DFT results

Bi1 In3 Pd4 Sr2 in No. 115
functional: r²SCAN
intraband plasma frequency: 4.18 eV
√⟨v_F²⟩: 6.40 ×10⁵ m/s
electrical resistivity times electron MFP: 19.1 ×10⁻¹⁶ Ω m²
lowest plasma frequency ωp: 2.59 eV
largest principal value of ωp: 4.78 eV
product of resistivity and electron mean free path along the most favourable axis: 14.6 ×10⁻¹⁶ Ω m²

Ni2 Ru1 Se4 in No. 2
functional: r²SCAN
average net Bader charge per Ni atom: 0.44 e
average net Bader charge per Ru atom: 0.43 e
average net Bader charge per Se atom: -0.33 e

MgNi5As2 in Immm
functional: r²SCAN
nearest-neighbour Ni–As distance: 2.25 Å
nearest-neighbour Mg–As distance: 2.84 Å

Ir6 Mg5 Ti1 in No. 71
functional: r²SCAN
principal EFG component Vzz at the Ti site: 0.48 ×10²¹ V/m²
quadrupole asymmetry parameter for titanium: 0.64
magnitude of CQ(Ti): 2.84 MHz
maximum titanium nuclear quadrupole resonance (NQR) frequency: 0.582 MHz

Ga5 La3 O14 Pd1 in No. 150
functional: r²SCAN
nearest-neighbour Ga–O distance: 1.81 Å
nearest-neighbour Pd–O distance: 2.01 Å
nearest-neighbour La–O distance: 2.41 Å

Fe1 In2 La6 in No. 189
functional: r²SCAN
5d orbital population per La atom (occupied states): 2.2
occupied La 5d band center relative to the Fermi level: -1.21 eV
4f orbital population per La atom (occupied states): 0.1
occupied La 4f band center relative to the Fermi level: -0.80 eV
3d orbital population per Fe atom (occupied states): 6.6
occupied Fe 3d band center relative to the Fermi level: -2.53 eV

Ge4 Nb3 Tb2 in No. 62
functional: r²SCAN
mean atoms-in-molecules (AIM) basin volume for Tb: 16.8 Å³
mean atoms-in-molecules (AIM) basin volume for Nb: 16.6 Å³
mean atoms-in-molecules (AIM) basin volume for Ge: 21.7 Å³

La2 Mg3 Zn2 in No. 12
functional: r²SCAN
stiffness matrix element C46: -6.0 GPa